We ran r2SCAN on the (201) surface of CaB4 (P4/mbm) and found that its E_surf is 1.84 J/m2.
When PtSbS (P213) (compare: mixture) is calculated with LDA against the same mixture relaxed again, the formation energy with respect to competing phases (LDA) is 16 meV/atom.
When FeTa2S6 (P-31m) is calculated with r2SCAN, the mass per unit volume is 5.82 g/cm³, the energy relative to the most stable decomposition products is 70 meV/atom, the E_coh per atom is 5.16 eV atom⁻¹ and the density of states at the Fermi level is 0.08 per eV per atom.
When Cu3Be (P4/mmm) is calculated with r2SCAN, the total magnetic moment per atom is 0.00 μ_B/atom.
We ran r2SCAN on NaSbTe2 (R-3m) and found that its G-modulus is 19 GPa and its modulus of elasticity is 47 GPa.
When 6H-SrMnO3 is calculated with r2SCAN, the formation enthalpy is -2.62 eV atom⁻¹.
When Sc3AsS2 (Immm) is calculated with r2SCAN, the mass per unit volume is 4.07 g/cm³, the energy relative to the most stable decomposition products is 7 meV/atom, the E_coh per atom is 5.43 eV atom⁻¹ and the density of states at the Fermi level is 0.46 per eV per atom.
We ran r2SCAN+rVV10 on YBiTe3 (R3m) and found that its mass per unit volume is 6.55 g/cm³, its energy relative to the most stable decomposition products is 26 meV/atom and its E_coh per atom is 3.83 eV atom⁻¹. Measurements on YBiTe3 (Bi2Te2S type, R-3m) find a density of 6.7 g/cm³ (X-ray density).
When the (01-15) surface of MnIr2Al4 (R-3m) is calculated with r2SCAN, the E_surf is 1.79 J/m2.
When CoSn3 (I41/acd) is calculated with r2SCAN, the formation enthalpy is 0.09 eV atom⁻¹.
When rhombohedral Y2Fe17 (R-3m) is calculated with r2SCAN, the incompressibility is 136 GPa.
We ran HSE06 on K2LiMnH6 (P-3m1) and found that its computed bandgap is 2.79 eV.
We ran r2SCAN on Rb2CrSe3 (Cmcm) and found that its formation enthalpy is -1.04 eV atom⁻¹.
When the (110) surface of Heusler Cu2TiIn (Fm-3m) is calculated with r2SCAN, the E_surf is 1.54 J/m2.
When TaNiSi (Pnma) is calculated with r2SCAN, the mean atomic volume is 13.2 A^3/atom.
We ran r2SCAN on TcSi (P213) and found that its mean atomic volume is 13.3 A^3/atom.